First-principles data

1. B2O6PdSi (I-42d, No. 122), (110)-oriented surface: r2SCAN+rVV10 ionisation energy 7.3 eV
2. GaITe (P21/c, No. 14), (100)-oriented surface: r2SCAN+D4 ionisation energy 6.2 eV
3. Sc2TeS2 (Fdd2), (100) surface: DFT-r2SCAN ionisation energy 5.4 eV
4. LiMgNaSe4Sn (P21, No. 4), (101)-oriented surface: r2SCAN+rVV10 ionisation energy 5.6 eV
5. F7In2Tl (C2/m, No. 12), (001)-oriented surface: r2SCAN+rVV10 ionisation energy 7.8 eV
6. CuNiO2 (I41/amd, No. 141), (001)-oriented surface: r2SCAN+U ionisation energy 5.5 eV
7. AsO5V (Pnma, No. 62), (101)-oriented surface: r2SCAN+rVV10 ionisation energy 7.5 eV
8. CrMg2N4V (P2/m, No. 10), (111)-oriented surface: DFT-r2SCAN ionisation energy 3.8 eV
9. As2CdK6Se (R-3m, No. 166), (01-12)-oriented surface: r2SCAN+rVV10 ionisation energy 2.4 eV
10. CaMg2Se3 (P-3m1, No. 164), (10-12)-oriented surface: r2SCAN+rVV10 ionisation energy 5.3 eV
11. CuGaO6Si2 (C2/c, No. 15), (11-1)-oriented surface: DFT-r2SCAN ionisation energy 5.8 eV
12. CaGeOSe2 (P212121, No. 19), (001)-oriented surface: r2SCAN+rVV10 ionisation energy 5.7 eV